Crystal	Case	Theory	Remark	Shortest bond length B-Cl [Å]	Longest bond length B-Cl [Å]	Bond length B-Ge (to the surface) [Å]	Height above the adsorbate-free surface's top heavy atom [Å]
bare Si0.5Ge0.5(100), with buckled dimers (p(2×2))	B atom (in BCl2; bonded to 2 Cl, and to Ge of the surface) of reacted BCl3 (split into BCl2 (on Ge) and Cl (on Si)), coverage 0.82 per nm²	r²SCAN+rVV10	one random arrangement of the alloy; other products may be lower	1.74	1.75	2.05	1.5